| compound | functional | remark | result |
|---|---|---|---|
| amorphous Sn13Se87 | r2SCAN+rVV10 | a learned potential made the glass | volumetric mass density 4.480 g/cm^3; modulus of elasticity 14.1 GPa; mean coordination number 2.28; mean bond distance 2.461 Å; energy of formation -0.0532 eV atom⁻¹ |
| a-Se₀.₅Te₀.₃Ge₀.₂ | r2SCAN+rVV10 | a learned potential made the glass | volumetric mass density 4.650 g/cm^3; modulus of elasticity 15.6 GPa; mean coordination number 2.45; mean bond distance 2.489 Å; energy of formation -0.0820 eV atom⁻¹ |
| Co₂₂Fe₄₈P₁₁Si₁₉ metallic glass | r2SCAN | a learned potential made the glass | volumetric mass density 7.009 g/cm^3; mean coordination number 12.1; mean bond distance 2.533 Å; energy of formation -0.158 eV atom⁻¹ |
| a-Ge₁₉S₃₉Te₄₂ | r2SCAN+rVV10 | a learned potential made the glass | volumetric mass density 4.205 g/cm^3; modulus of elasticity 18.1 GPa; mean coordination number 2.46; mean bond distance 2.452 Å; energy of formation -0.0930 eV atom⁻¹ |
| a-Hf₀.₆₇Si₀.₂₇Ti₀.₀₆O₂ | r2SCAN+rVV10 | a learned potential made the glass | volumetric mass density 7.037 g/cm^3; modulus of elasticity 116 GPa; mean coordination of the cations 5.57; mean bond distance 1.995 Å; energy of formation -3.46 eV atom⁻¹ |
| a-Ge₀.₅₁Nb₀.₄₉O₂.₂₄₅ | r2SCAN+rVV10 | a learned potential made the glass | volumetric mass density 3.562 g/cm^3; modulus of elasticity 45.1 GPa; mean coordination of the cations 4.70; mean bond distance 1.852 Å; energy of formation -2.28 eV atom⁻¹ |
| amorphous Hf63Mg22Si15 oxynitride with 21% N | r2SCAN+rVV10 | a learned potential made the glass | volumetric mass density 7.514 g/cm^3; modulus of elasticity 131 GPa; mean coordination of the cations 5.41; mean bond distance 2.046 Å; energy of formation -3.01 eV atom⁻¹ |
| a-Si₀.₆₆P₀.₂₈Al₀.₀₆O₂.₁₁ | r2SCAN+rVV10 | a learned potential made the glass | volumetric mass density 2.279 g/cm^3; modulus of elasticity 57.2 GPa; mean coordination of the cations 4.04; mean bond distance 1.607 Å; energy of formation -2.75 eV atom⁻¹ |
| a-Si₀.₆₈Mg₀.₂₆P₀.₀₆O₁.₇₇ | r2SCAN+rVV10 | a learned potential made the glass | volumetric mass density 2.504 g/cm^3; modulus of elasticity 75.5 GPa; mean coordination of the cations 4.14; mean bond distance 1.728 Å; energy of formation -2.92 eV atom⁻¹ |
| a-Si₀.₈Al₀.₂O₁.₉ | r2SCAN+rVV10 | a learned potential made the glass | volumetric mass density 2.306 g/cm^3; modulus of elasticity 72.5 GPa; mean coordination of the cations 4.06; mean bond distance 1.650 Å; energy of formation -3.00 eV atom⁻¹ |
| a-Ge₂₀S₅Sb₁₅Se₆₀ | r2SCAN+rVV10 | a learned potential made the glass | volumetric mass density 4.469 g/cm^3; modulus of elasticity 16.6 GPa; mean coordination number 2.60; mean bond distance 2.462 Å; energy of formation -0.204 eV atom⁻¹ |
| amorphous As15Se66.3Te18.7 | a learned potential | - | volumetric mass density 4.524 g/cm^3; atom density 31.15 atoms/nm³; mean coordination number 2.172 |
| amorphous Si67Ge28La5 oxide | r2SCAN+rVV10 | a learned potential made the glass | volumetric mass density 2.898 g/cm^3; modulus of elasticity 62.5 GPa; mean coordination of the cations 4.11; mean bond distance 1.712 Å; energy of formation -2.65 eV atom⁻¹ |
| Co₆₇Si₁₅Ta₁₈ metallic glass | r2SCAN | a learned potential made the glass | volumetric mass density 10.50 g/cm^3; mean coordination number 12.4; mean bond distance 2.584 Å; energy of formation -0.0994 eV atom⁻¹ |
| a-Hf₀.₇₅Al₀.₂₅OxNy (N/(N+O) = 0.11) | r2SCAN+rVV10 | a learned potential made the glass | volumetric mass density 8.353 g/cm^3; modulus of elasticity 151 GPa; mean coordination of the cations 5.86; mean bond distance 2.060 Å; energy of formation -3.36 eV atom⁻¹ |
| a-Ag₂₁S₂₅Se₅₄ | r2SCAN+rVV10 | a learned potential made the glass | volumetric mass density 4.943 g/cm^3; modulus of elasticity 24.9 GPa; mean coordination number 3.18; mean bond distance 2.515 Å; energy of formation 0.0722 eV atom⁻¹ |
| B₁₇Co₂₁Fe₆₂ metallic glass | r2SCAN | a learned potential made the glass | volumetric mass density 7.639 g/cm^3; mean coordination number 12.3; mean bond distance 2.479 Å; energy of formation 0.0240 eV atom⁻¹ |
| a-Ge₆Sb₄₂Se₃₂Te₂₀ | r2SCAN+rVV10 | a learned potential made the glass | volumetric mass density 5.518 g/cm^3; modulus of elasticity 21.1 GPa; mean coordination number 2.71; mean bond distance 2.741 Å; energy of formation -0.0750 eV atom⁻¹ |
| Co₅₂Fe₃₃Y₁₅ metallic glass | r2SCAN | a learned potential made the glass | volumetric mass density 7.314 g/cm^3; mean coordination number 12.3; mean bond distance 2.697 Å; energy of formation 0.0362 eV atom⁻¹ |
| Ni₅₅Zr₄₅ metallic glass | r2SCAN | a learned potential made the glass | volumetric mass density 7.701 g/cm^3; mean coordination number 12.0; mean bond distance 2.817 Å; energy of formation -0.331 eV atom⁻¹ |
| a-Hf₀.₄₇Zr₀.₃₁Y₀.₂₂O₁.₈₉ | r2SCAN+rVV10 | a learned potential made the glass | volumetric mass density 7.365 g/cm^3; modulus of elasticity 141 GPa; mean coordination of the cations 6.54; mean bond distance 2.164 Å; energy of formation -3.75 eV atom⁻¹ |
| a-Si₀.₇₁Al₀.₂₉OxNy (N/(N+O) = 0.3) | r2SCAN+rVV10 | a learned potential made the glass | volumetric mass density 2.772 g/cm^3; modulus of elasticity 137 GPa; mean coordination of the cations 4.10; mean bond distance 1.718 Å; energy of formation -2.36 eV atom⁻¹ |
| a-As₂₀S₃₂Se₄₈ | a learned potential | - | volumetric mass density 3.524 g/cm^3; atom density 33.61 atoms/nm³; mean coordination number 2.204 |
| a-Ge₃₇Sb₁₀Se₄₆Si₇ | a learned potential | - | volumetric mass density 4.552 g/cm^3; atom density 35.45 atoms/nm³; mean coordination number 3.034 |
| a-Al₀.₅₄Hf₀.₄₆OxNy (N/(N+O) = 0.44) | r2SCAN+rVV10 | a learned potential made the glass | volumetric mass density 6.842 g/cm^3; modulus of elasticity 175 GPa; mean coordination of the cations 5.07; mean bond distance 2.005 Å; energy of formation -2.54 eV atom⁻¹ |
| a-Ge₁₇Sb₁₈Se₆₅ | a learned potential | - | volumetric mass density 4.513 g/cm^3; atom density 31.75 atoms/nm³; mean coordination number 2.587 |
| a-As₄₈Sb₁₄Se₃₈ | r2SCAN+rVV10 | a learned potential made the glass | volumetric mass density 4.829 g/cm^3; modulus of elasticity 18.9 GPa; mean coordination number 2.65; mean bond distance 2.522 Å; energy of formation -0.0162 eV atom⁻¹ |
| amorphous As39Se52Te9 | r2SCAN+rVV10 | a learned potential made the glass | volumetric mass density 4.647 g/cm^3; modulus of elasticity 17.2 GPa; mean coordination number 2.41; mean bond distance 2.465 Å; energy of formation -0.0126 eV atom⁻¹ |
| a-Si₀.₆₃Mg₀.₃₇OxNy (N/(N+O) = 0.1) | a learned potential | - | volumetric mass density 2.584 g/cm^3; atom density 77.56 atoms/nm³; average cation CN 4.261 |
| a-Ge₄₂Sb₂₀Te₃₈ | r2SCAN+rVV10 | a learned potential made the glass | volumetric mass density 5.649 g/cm^3; modulus of elasticity 33.1 GPa; mean coordination number 3.11; mean bond distance 2.700 Å; energy of formation 0.0851 eV atom⁻¹ |
| a-Ge₁₄S₆Se₆₉Te₁₁ | r2SCAN+rVV10 | a learned potential made the glass | volumetric mass density 4.296 g/cm^3; modulus of elasticity 13.8 GPa; mean coordination number 2.30; mean bond distance 2.400 Å; energy of formation -0.0351 eV atom⁻¹ |
| a-Si₀.₈₉B₀.₁₁OxNy (N/(N+O) = 0.45) | r2SCAN+rVV10 | a learned potential made the glass | volumetric mass density 2.646 g/cm^3; modulus of elasticity 147 GPa; mean coordination of the cations 3.91; mean bond distance 1.665 Å; energy of formation -1.96 eV atom⁻¹ |